First-principles data

Within r2SCAN+rVV10, the reaction Ga(acac)* + F* + Hacac(g) → Ga(acac)2* + HF(g) at the added Ga atom (originally bonded to 6 F) on GaF₃(01-12) carrying one additional GaF₃ formula unit (periodic surface cell, 2.01 nm² in area) (remark: not checked against measurements; a state may be metastable) is found to have a reaction energy of the ligand's uptake of -0.76 eV.
the vapor-phase oxidative addition (OA) step MoCl₄ + SiH₄ → MoH(SiH₃)Cl₄ was studied in ωB97X-D3(BJ) (remark: a species has a lower, rearranged form), where its Si-H distance (broken bond, in the product) equals 2.12 Å, its Si-H Mayer bond order (broken bond, in the product) equals 0.10, its Mo-Si distance (new bond in the product) equals 2.53 Å, its Mo-Si Mayer bond order (new bond in the product) equals 0.83, its Mo-H distance (new bond in the product) equals 1.63 Å and its Mo-H Mayer bond order (new bond in the product) equals 0.81.
cation-codoped polar orthorhombic ZrO₂ containing La (6.25% of cation sites) and Nb (6.25% of cation sites) ((001) film, biaxial strain ε = 0%, one quasi-random cation arrangement in a Zr₂₈La₂Nb₂O₆₄ cell) was studied in r2SCAN (remark: not checked against measurements), where its mean static permittivity (at fixed strain) equals 29.0, its static permittivity normal to the film (at fixed strain) equals 31.9, its mean optical permittivity equals 5.09, its static permittivity along the long axis a (at fixed strain) equals 23.5, its static permittivity along b (at fixed strain) equals 31.5 and its static permittivity along the polar axis c (at fixed strain) equals 31.9.
Within detailed balance with unit sticking on RPBE//rev-vdW-DF2, CO_ads on iridium (111) (remark: the same calculation in rev-vdW-DF2 missed its lab check on binding energies) is found to have a log10 of the desorption rate constant in s⁻¹ (200 °C) of -2.5, a log10 of the desorption rate constant in s⁻¹ (300 °C) of 0.7 and a log10 of the desorption rate constant in s⁻¹ (400 °C) of 2.9.
Within transition-state theory on optB88-vdW//r2SCAN+rVV10, bis(ethylbenzene)molybdenum adsorbed on a full inhibitor layer of aniline (bound by aniline + OH* → C6H6N* + H2O; 4.5 per nm²) on amorphous Al2O3 with 7.2 OH per nm² (1.11 nm² cell) (remark: not checked against measurements; crowded by its periodic images; one patch of a glass that a learned potential made; the slab has a lower form; with estimated vibrations) is found to have a Arrhenius activation energy of molecular desorption (250 °C) of 0.88 eV, a log10 of the rate constant of molecular desorption in s⁻¹ (150 °C) of 8.0, a log10 of the rate constant of molecular desorption in s⁻¹ (250 °C) of 10.0 and a log10 of the rate constant of molecular desorption in s⁻¹ (350 °C) of 11.3.
Within r2SCAN, Fe impurity in Mo [No. 229] (remark: this method missed its lab check on differences between solutes) is found to have an equilibrium activation energy of diffusion by vacancies, from its most stable site of 4.35 eV.
the gas-phase reaction SiH3(iPr) → SiH2 + C3H8 was studied in ωB97M-V//PBE0-D3(BJ), where its reaction enthalpy at 298 K equals 214.8 kJ/mol, its Gibbs energy of reaction at 298 K and 1 bar equals 170 kJ/mol, its Gibbs energy of reaction at 500 K and 1 bar equals 140 kJ/mol and its Gibbs energy of reaction at 700 K and 1 bar equals 111 kJ/mol.
the cyclic adsorbate cyclo[CH₂CH₂CH₂CH₂CH₂CH] on a Ru(10-15) slab was studied in RPBE//rev-vdW-DF2 (remark: the same calculation in rev-vdW-DF2 missed its lab check), where its formation energy (against CH4(g) and H2(g)) equals 5.49 eV.
Within PBEsol, the band of the scissor of NH2 bonded to Si (the higher in wavenumber of 2 such; 4 modes per cell) on low-cristobalite SiO₂(101) (NH₂ coverage: 4.9 nm⁻²) (computational cell 1.6 nm² in area) (remark: not checked against measurements; one of several forms of this termination) is found to have an infrared intensity (per cell, field normal to the surface) of 98 km/mol.
Within r2SCAN, an O atom (bonded to 2 In, 2 Ga and 1 Zn at 1.97 to 2.45 Å) in a-In–Ga–Zn–O with cation ratio In:Ga:Zn = 2:1:1 (defect-free, melt-quenched sample 4) (remark: such values missed their lab check; a learned potential made the glass; the sign means little, as η is near 1) is found to have a quadrupole coupling C_Q of ¹⁷O of 2.82 MHz and a field-gradient asymmetry η of 0.98.
Within RPBE, off-center P on Sc's site in Al3Sc [Pm-3m] (remark: not checked against measurements) is found to have a formation energy relative to that of P's most stable site (extreme Al-rich limit, where a native defect costs no energy) of 0.00 eV, a formation energy relative to that of P's most stable site (extreme Sc-rich limit, where a native defect costs no energy) of 2.92 eV and a formation energy relative to that of P's most stable site (chemical potentials midway between their two extremes) of 1.44 eV.
the gas-phase dissociative ionization e⁻ + Nb(NtBu)F3 → Nb(NtBu)F2⁺ + F + 2 e⁻ was studied in PBE0-D3(BJ)//ωB97X-D3(BJ) (remark: not checked against measurements), where its thermochemical threshold energy at 0 K equals 13.67 eV.
Within PBEsol, tetragonal (P42/nmc) Hf₀.₇₅Zr₀.₂₅O₂:Sc with Sc at a cation-site fraction of 6.25% and compensating V_O at an O-site fraction of 1.56% (unstressed, disorder represented by a single Hf₂₃Zr₇Sc₂O₆₃ quasirandom cell) (remark: not checked against measurements) is found to have a shortest edge of the pseudocubic cell of 5.050 Å, a middle edge of the pseudocubic cell of 5.050 Å and a longest edge of the pseudocubic cell of 5.144 Å.
Cu diffusion along the Σ7(321)[-111] STGB in fcc Al was studied in r2SCAN (remark: this method missed its lab check), where its migration barrier of the pair of substitutional Cu and a vacancy on Al sites (along [-111]) equals 0.86 eV, its migration barrier of the pair of substitutional Cu and a vacancy on Al sites (along [1-45]) equals 0.91 eV, its migration barrier of the Cu interstitial or interstitialcy (along [-111]) equals 0.98 eV and its migration barrier of the Cu interstitial or interstitialcy (along [1-45]) equals 0.98 eV.
One impact of a neutral 35 eV Ar atom on Cl-passivated 2×1 Si(100) surface with each dimer atom capped by a single Cl (incident along the normal, aimed at a point 0.1 Å from the highest Si atom, on a line that passes 0.75 Å from Cl 1.9 Å above the top and 0.10 Å from Si at the top, slab at 0 K, at the moment of the greatest force on the projectile) was studied in r2SCAN+rVV10 on r2SCAN geometries (remark: not checked against measurements; one trajectory, not a mean), where its potential energy (relative to the slab at rest and the projectile far away) equals 14.20 eV.
the reaction CHCHCCHCH* + O* → CHCHCCHC* + OH* on the Ni(111) surface was studied in harmonic transition-state theory on RPBE//rev-vdW-DF2, where its log10 of the forward rate constant in s⁻¹ (200 °C, per site at unit coverages) equals -2.1, its log10 of the forward rate constant in s⁻¹ (300 °C, per site at unit coverages) equals 0.6, its log10 of the forward rate constant in s⁻¹ (400 °C, per site at unit coverages) equals 2.5 and its log10 of the backward rate constant in s⁻¹ (300 °C, per site at unit coverages) equals 3.5.
Within HSE06 ΔSCF, the mean line of the regular O atoms inside the amorphous Al2O3 in a stack of a-Al₂O₃/a-In₃GaZn₂O₈ stack (remark: one small model of the interface; includes this model's interface dipole) is found to have a core-level O 1s binding energy (from the valence band maximum of amorphous In3GaZn2O8, calibrated to one measured line) of 528.71 eV.
Slip along [001] on the (010) plane of NiGe [No. 62] (slip between adjacent atomic layers 1.72 Å apart, cell setting with b < a < c) was studied in RPBE on r2SCAN geometries (remark: not checked against measurements), where its unstable stacking fault energy (relaxed only along the normal) equals 1394 mJ/m².
the gas-phase dissociation V(O)Me → VO + CH3 was studied in r2SCAN-D4//ωB97X-D3(BJ) (remark: not checked against measurements), where its bond dissociation energy at 0 K equals 2.19 eV.
the gas-phase reaction WOF4 → WF4 + O was studied in a collision-limit estimate on r2SCAN-D4//PBE0-D3(BJ) with Lindemann falloff (remark: not checked against measurements; the products need a change of spin), where its log10 of an upper bound on the rate constant in s⁻¹ (300 °C, in 100 Pa of N2) equals -48.3.
Within PBE0-D3(BJ)//ωB97X-D3(BJ), gaseous Ge(vinyl)⁻ (triplet, anion of: vinylgermanium) (remark: the singlet is spin-contaminated, so the true gap is probably about twice this) is found to have an electronic energy of the singlet relative to the triplet of 0.21 eV.
The reaction Si-H + HF → Si-F + H2 of one molecule with one Si-H bond in Si-rich hydrogenated amorphous silicon nitride (a-SiN:H, 13 at.% H, Si₅₂N₅₆H₁₆ supercell) (at the bond site of the lowest-energy saddle point identified) was studied in r2SCAN on r2SCAN+rVV10 geometries (remark: barely checked against measurements; the glass is a bond-switching model; probably about 0.2 eV too low, to judge by coupled cluster on molecules), where its activation barrier (from the molecule's lowest state beside the bond) equals 1.11 eV.
an O vacancy holding two H in amorphous In-Ga-Zn oxide (In:Ga:Zn = 1:3:6) was studied in DD-PBE0 (remark: a learned potential made the glass; not checked against measurements; a larger cell would probably lower r2SCAN's barrier at some sites), where its standard deviation over sites of the lowest single-hop barrier (charge 0, from two H on metals to H2) equals 0.50 eV.
a pair of neutral Ru and Ir atoms in vacuum (spin-polarized (unrestricted), lowest state found) was studied in scalar-relativistic Hartree-Fock (remark: unlike r2SCAN's), where its net number of unpaired spins (0.9 Å apart) equals 5 and its net number of unpaired spins (1.8 Å apart) equals 5.